| Compound | System | Method | Remark | ⁷¹Ga NMR quadrupolar coupling parameter C_Q [MHz] |
|---|---|---|---|---|
| a-InGaZnO₄ cooled at a rate of 270 × 10¹² K/s | Ga atom (bonded to 4 O at 1.79 to 1.86 Å), quenched structure 1, no defects | r2SCAN with semicore states | such values missed their lab check; a learned potential made the glass | 19.7 |